Crystal  Method  Height of the platinum atom over the uppermost atoms of the pristine surface [Å]  Distance of Pt from the ideal lattice position [Å]  Shortest d(Pt–Si) [Å]  Bader charge on Pt [e]  Δr_max (host atoms) [Å]
Pt_Mo in MoSi2(10-11) (hexagonal, Si termination, site depth 1.7 Å)  rev-vdW-DF2  -1.92  0.26  2.48  -1.20  0.34